DFT results

MoO2 adsorbed on the Mo (110) facet by optB88-vdW//rev-vdW-DF2 (remark: the same calculation in rev-vdW-DF2 missed its lab check on binding energies; some starts fell apart, so it may be short-lived) → Gibbs adsorption energy within the harmonic approximation at 200 °C and 10 Pa -4.83 eV, Gibbs adsorption energy within the harmonic approximation at 300 °C and 10 Pa -4.54 eV, Gibbs adsorption energy within the harmonic approximation at 400 °C and 10 Pa -4.25 eV
CH3 adsorbate on the Si termination of hexagonal MoSi2(10-11) by RPBE//rev-vdW-DF2 (remark: the same calculation in rev-vdW-DF2 missed its lab check on binding energies) → Gibbs adsorption energy within the harmonic approximation at 200 °C and 10 Pa -0.81 eV, Gibbs adsorption energy within the harmonic approximation at 300 °C and 10 Pa -0.58 eV, Gibbs adsorption energy within the harmonic approximation at 400 °C and 10 Pa -0.34 eV
CH3NCO adsorbed on the Ru (10-11) facet by r2SCAN+rVV10//rev-vdW-DF2 (remark: the same calculation in rev-vdW-DF2 missed its lab check on binding energies) → Gibbs adsorption energy within the harmonic approximation at 200 °C and 10 Pa -1.08 eV, Gibbs adsorption energy within the harmonic approximation at 300 °C and 10 Pa -0.80 eV, Gibbs adsorption energy within the harmonic approximation at 400 °C and 10 Pa -0.52 eV